r2SCAN+rVV10 run on bare a-Al2O3, Cl atom (bonded to Al of the surface) of reacted BCl3 (split into BCl2 (on Al and O) and Cl (on Al)), adsorbate coverage of 0.90 per nm² (remark: one small patch, and a learned potential made the glass; other products may be lower) finished: distance from adsorbate Cl to the bonded surface Al atom = 2.19 Å, perpendicular height above the outermost heavy atom of the adsorbate-free substrate = 0.4 Å